| formula | symmetry | case | functional | result |
|---|---|---|---|---|
| Sr4LaTi5O15 | #12 | - | r²SCAN+rVV10 | E_f -3.56 eV atom⁻¹ |
| ordered Mg0.2Zn0.8O | #36 | - | r²SCANh, of the electrons alone, at long wavelengths | double refraction 0.020; index of refraction (n) 1.901 |
| ZrWMo | #74 | (101) slab | DFT (r2SCAN) | γ_surf 3.00 J/m2 |
| ordered Mg0.5Cd0.25Zn0.25Se | #121 | - | Boltzmann equation in r²SCAN | relative coherence contribution to the lattice thermal conductivity at 300 K (BTE, r2SCAN) 1.00 %; κ_ph anisotropy ratio (max/min, 300 K, r2SCAN-BTE) 1.23; worst-direction phonon thermal conductivity k_ph at 300 K (Boltzmann transport, r2SCAN) 6.57 W/mK; mean fractional phonon linewidth at T = 300 K from r²SCAN Boltzmann transport calculations 0.90 %; average lattice thermal conductivity at 300 K (r2SCAN) 7.59 W/mK |
| Na3SbO4 | #13 | - | r²SCAN+rVV10 | magnetic moment per atom 0.00 Bohr magnetons per atom |
| Ba5Nb3O13 | #176 | - | PBEsol, of the electrons alone, at long wavelengths | index of refraction (n) 1.906; double refraction 0.034 |
| V3GaC2 | P63/mmc | (0001) surface | DFT (r2SCAN) | γ_surf 2.40 J/m2 |
| Ag2BeSnSe4 | #82 | - | a photodiode's simulation (drift-diffusion, with HSE06's gap and carriers and r²SCAN's spectrum) | photodetector bandwidth 14.96 GHz; bandwidth × quantum efficiency 7.05 GHz; J_sat 5662.1 A/cm² |